Calculated properties

AlTi/SiO₂ stack by r2SCAN (remark: a learned potential made the glass) -> unrelaxed work of separation 1.198 J/m²
IrTa/SiO₂ stack by r2SCAN (remark: a learned potential made the glass) -> unrelaxed work of separation 1.654 J/m²
Lu₃Hf/SiO₂ stack by r2SCAN (remark: a learned potential made the glass; the effective work function missed its lab check) -> unrelaxed work of separation 2.924 J/m²
BeMn/SiO₂ stack by r2SCAN (remark: a learned potential made the glass) -> unrelaxed work of separation 1.422 J/m²